DFT results

Compound, Case, Functional, Remark, Segregation energy from the film's middle (negative if favorable) [eV per Sc]
a free-standing (100) film of 6 cation layers cut from β (C2/m) Ga2O3, "indexed on a 12.2 × 3.0 × 5.8 Å cell, 2×1 cell, bare, doped with 1 Sc for Ga per 35 Å² cell, dopants in the outermost cation layer", r2SCAN+rVV10, this method missed its lab check, -0.231
a free-standing (100) film of 6 cation layers cut from polar orthorhombic (Pca21) ZrO2, "polar axis c, 1×2 cell, bare, doped with 2 Sc for Zr and 1 O vacancy per 51 Å² cell, dopants in the outermost cation layer", PBEsol on r2SCAN+rVV10 geometries, the same calculation in r2SCAN+rVV10 missed its lab check; the doped film is only metastable; includes a rearrangement of a face with the dopants in the middle, -0.545
a free-standing (110) film of 6 cation layers cut from rutile (P42/mnm) GeO2, "2×1 cell, bare, doped with 2 Sc for Ge and 1 O vacancy per 36 Å² cell, dopants in the outermost cation layer", r2SCAN on r2SCAN+rVV10 geometries, the same calculation in r2SCAN+rVV10 missed its lab check, -1.356
"a free-standing (0001) film of 7 cation layers cut from α (corundum, R-3c) Al2O3", "indexed on a 4.8 × 4.8 × 13.0 Å cell, 2×2 cell, bare, doped with 1 Sc for Al per 78 Å² cell, dopants in the second cation layer", r2SCAN on r2SCAN+rVV10 geometries, the same calculation in r2SCAN+rVV10 missed its lab check, -0.126